Computed values

When LaMo6Se4S4 (P1, #1) is calculated with r²SCAN+rVV10, the net magnetic moment μ is 0.0 μB/atom.
When Cd3ZnS4 (I-42m, #121) is calculated with HSE06, the net magnetic moment μ is 0.0 μB/atom.
When MgCu2-type ZrW2 is calculated with r2SCAN, the net magnetic moment μ is 0.0 μB/atom.
We ran r²SCAN+rVV10 on CsNa3Au (R-3m, #166) and found that its net magnetic moment μ is 0.0 μB/atom.